Calculated properties

Task: estimate the RPBE//rev-vdW-DF2 result for the step in which adsorbed Co(CH2CHCH2)(CO)3 and adsorbed O react to give adsorbed Co(CO)3 and adsorbed CH2CHCH2O on Co(0001) (remark: a ligand is bound by another atom than usual; only an estimate, as no saddle converged).
Answer: ETS − EIS, with the reactants adsorbed separately as the initial state 1.65 eV

Task: estimate the rev-vdW-DF2 result for the surface step IrF6* + Zn* → IrF5* + ZnF* on an Ir(111) slab carrying 15.5 preadsorbed Zn atoms per nm² (1.03 nm² cell) (remark: this method missed its lab check on clean surfaces' barriers; the path may rise further; a lower minimum lies just before the saddle; only an estimate, as no saddle converged; further bonds break past the saddle; the top lies below the separated reactants or products).
Answer: ETS − EIS, with the reactants adsorbed separately as the initial state -0.17 eV

Task: estimate the RPBE//rev-vdW-DF2 result for the surface step MoOCl4* + B* → MoOCl3* + BCl* on an Mo(321) slab carrying 16.2 preadsorbed B atoms per nm² (1.11 nm² cell) (remark: it may split as it lands; the surface itself rearranges; the search may have missed a lower arrangement of the layer).
Answer: ETS − EIS, with the reactants adsorbed separately as the initial state 1.32 eV

Task: estimate the r²SCAN+rVV10//rev-vdW-DF2 result for the step in which adsorbed CH2CHCH2 and adsorbed O react to give adsorbed CH2CHCH and adsorbed OH on Rh(100) (remark: the same calculation in rev-vdW-DF2 missed its lab check).
Answer: ETS − EIS, with the reactants adsorbed separately as the initial state 1.08 eV

Q: What does r²SCAN+rVV10//rev-vdW-DF2 give for the reaction Ru(cymene)(chd)* + O* → Ru(cyclo[CH2CHCHCHCHCH])(cymene)* + OH* on Ru(0001) precovered with 7.5 O per nm² (1.59 nm² cell, chd: 1,3-cyclohexadiene, cymene: p-cymene) (remark: the same calculation in rev-vdW-DF2 missed its lab check on clean surfaces' barriers; includes a transfer of charge that depends on the cell, and is probably overstated)?
A: The ETS − EIS, with the reactants adsorbed separately as the initial state is 0.56 eV.

Q: What does RPBE//rev-vdW-DF2 give for the elementary step MoOCl4(ads) + Si(ads) → MoOCl3(ads) + SiCl(ads) on Si-terminated Mo3Si(110) at a precoverage of 8.9 Si nm⁻² (1.35 nm² cell) (remark: an adsorbed state may be short-lived; it may split as it lands; only an estimate, as no saddle converged; the top lies below the separated reactants or products)?
A: The ETS − EIS, with the reactants adsorbed separately as the initial state is -0.36 eV.

Q: What does rev-vdW-DF2 give for the reaction Hf(Cp)* + H* → Hf* + CpH* on Hf/N-terminated HfN(100) (remark: this method missed its lab check; a lower minimum lies just before the saddle; only an estimate, as no saddle converged)?
A: The ETS − EIS, with the reactants adsorbed separately as the initial state is 2.22 eV.

Task: estimate the r²SCAN+rVV10//rev-vdW-DF2 result for Pt(acac)2* + O* → Pt(acac)* + CH3C(O)2CHC(CH3)O* on Pt(111) (acac: acetylacetonate) (remark: the same calculation in rev-vdW-DF2 missed its lab check; the saddle is only one stage's, and another may be higher; DFT didn't follow the whole path).
Answer: ETS − EIS, with the reactants adsorbed separately as the initial state 1.72 eV

Task: estimate the rev-vdW-DF2 result for the reaction SiCH3* + H* → CH4* + Si* on Si/Ti-terminated C54-TiSi2(131) (axes a < b < c) (remark: this method missed its lab check).
Answer: ETS − EIS, with the reactants adsorbed separately as the initial state 2.16 eV

Task: estimate the rev-vdW-DF2 result for the reaction ZrCpCl3* + Al(CH3)3* → Al(CH3)3Cl* + ZrCpCl2* on Al-terminated D023-ZrAl3(110) (remark: this method missed its lab check; only an estimate, as no saddle converged).
Answer: ETS − EIS, with the reactants adsorbed separately as the initial state 0.63 eV

Task: estimate the RPBE//rev-vdW-DF2 result for the reaction Ti(CH3CH(CH3)O)4* + H* → Ti(CH3CH(CH3)O)3* + CH3CH(CH3)OH* on Si/Ti-terminated Ti5Si3(0001) (remark: the program warned about an electronic state; the saddle is only one stage's, and another may be higher; a much lower path may exist; DFT didn't follow the whole path).
Answer: ETS − EIS, with the reactants adsorbed separately as the initial state 2.93 eV